| Crystal | Space group | System | Theory | Remark | Result |
|---|---|---|---|---|---|
| the reactant complex of the gas-phase protolysis Al(NH2)Cl2 + NH3 → Al(NH2)2Cl + HCl | - | singlet | PW6B95-D3(BJ)//ωB97X-D3(BJ) | not checked against measurements | enthalpy minus the summed enthalpies of the isolated reactants, all at 298 K -125.9 kJ mol⁻¹ |
| monoclinic ZrO2 | P21/c | W on Zr's site, charge -1, spin 3/2, about C1 symmetry | r²SCAN on HSE06 geometries | - | total oxygen spin population 0.63 electrons; total tungsten spin population 2.16 electrons; total zirconium spin population 0.21 electrons |
| gaseous CoCl2(NH3) | - | name: amminedichlorocobalt | G0W0@ωB97X-D3(BJ)//ωB97X-D3(BJ) | not checked against measurements | binding energy of occupied level 1 counted down from the HOMO, degenerate levels counted once 10.0 eV; binding energy of occupied level 2 counted down from the HOMO, degenerate levels counted once 10.4 eV; binding energy of occupied level 3 counted down from the HOMO, degenerate levels counted once 10.6 eV; binding energy of occupied level 4 counted down from the HOMO, degenerate levels counted once 10.6 eV; binding energy of occupied level 5 counted down from the HOMO, degenerate levels counted once 11.2 eV; binding energy of occupied level 6 counted down from the HOMO, degenerate levels counted once 11.3 eV |
| additional C atom in a-Ta4N | - | averaged over supercells, no ZPE correction | PBEsol on rescaled r²SCAN geometries | not checked against measurements; a cell of the glass isn't fully settled; the settled glass's own saddles weren't calculated, which makes the barrier unsure; a most stable site has a host atom moved to another place, and a lower one may have been missed; the glass itself settled at a site, which makes this unsure; for H in metallic glasses such barriers are mostly above the measured ones; a learned potential made the glass | activation barrier for diffusion 2.51 eV |
| Ru(0001) precovered with 1/4 ML O in hcp hollow sites (2×2) after adsorption of 15.9 F atoms per nm² | - | surface unit cell of 1.01 nm² | r²SCAN+rVV10 | a rebuilt layer, which a real surface needn't reach; from a provisional projection | mean ICOHP of the intact back bonds to O, Ru before the modification (lifted surface Ru bonded to 5 F of the added atoms) -2.11 eV; mean ICOHP of the intact back bonds to O, Ru after the modification (lifted surface Ru bonded to 5 F of the added atoms) -2.41 eV |
| cubic rocksalt (B1) ZnO with lithium and scandium substituting 16.7% and 16.7% of the cations, respectively | - | fully relaxed, single Zn32Li8Sc8O48 SQS | r²SCAN+rVV10 | - | average QTAIM atomic charge of Zn 1.32 e; average QTAIM atomic charge of Sc 2.06 e; average QTAIM atomic charge of Li 0.90 e; average QTAIM atomic charge of O -1.38 e |
| low quartz (silica) | - | vacancy-hafnium pair (VO–HfSi), charge +2, atom: Hf with 6 O at 1.88 to 2.59 Å, part of the defect | DFT (r2SCAN) | - | net Bader charge on Hf in the ground state 2.58 e |
| zinc-blende GaP | F-43m | Si on Ga's site next to a vacancy of Ga, charge +1, spin 3/2, about Cs symmetry | DD-PBE0 on HSE06 geometries | such values missed their lab check; the ground state is unsure; not corrected for spin contamination; values under 150 MHz may be the supercell's | spin-spin contribution to the zero-field splitting D 277 MHz; spin-spin ZFS parameter abs(ESS) 8 MHz |
| initially bare MgO(100), then modified (O replaced by 2 F: 2.8 per nm²) | - | recoil ejection of F from the surface, kick along the outward normal to the F atom, which has 4 F-Mg bonds to the surface and lies 2.01 Å below the highest atom, 1.41 nm² cell at 0 K, one trajectory after a recoil of 17.41 eV | r²SCAN molecular dynamics | - | atomic-sphere magnetic moment of the F at t = 37.01 fs 0.00 Bohr magnetons; atomic-sphere magnetic moment of the F at t = 44.47 fs 0.00 Bohr magnetons; atomic-sphere magnetic moment of the F at t = 53.44 fs 0.20 Bohr magnetons; atomic-sphere magnetic moment of the F at t = 61.58 fs 0.24 Bohr magnetons |
| titanium dioxide | No. 136 | rutile-type, [001] shear of (010) planes, otherwise stress-free | DFT (r2SCAN) | - | separation of the titanium–oxygen neighbours most extended by the load when sheared to 0% strain 1.981 Å; separation of the titanium–oxygen neighbours most extended by the load when sheared to 1.4% strain 1.981 Å |
| Si(111) surface with every top-layer Si capped by one OH, after 7.8 OH per nm² are exchanged for F | - | surface unit cell of 1.15 nm² | r²SCAN+rVV10 | this method missed its lab check on level shifts | vacuum level offset between the modified and unmodified surfaces (modified minus unmodified), referenced to the bulk-like region of the slab 2.27 eV |
| CoCl2* → CoCl* + Cl* on Si-terminated CoSi2(111) with 9.0 Cl nm⁻² preadsorbed | - | 1.12 nm² surface supercell | harmonic transition-state theory on r²SCAN+rVV10//rev-vdW-DF2 | the same calculation in rev-vdW-DF2 missed its lab check on clean surfaces' barriers; the surface itself rearranges; the layer rearranges into a higher form than its reference, and a lower one may exist; the saddle has no imaginary mode on a rigid slab; may include a further rebuilding of the surface; the saddle is mainly another motion than the bond's breaking | base-10 logarithm of the per-site reverse rate constant in s⁻¹ at 300 °C and unit coverages 7.3 |